DFT results

* m-HfO2, Ba atom occupying a Hf lattice site paired with a W atom occupying a Hf lattice site, charge -1, spin 1/2, about C1 symmetry, nucleus: Hf with 7 O at 2.06 to 2.19 Å, 3.24 Å from the atom with the most spin: DD-PBE0 on HSE06 geometries net spin on the atom (in its Voronoi cell) 0.004 electrons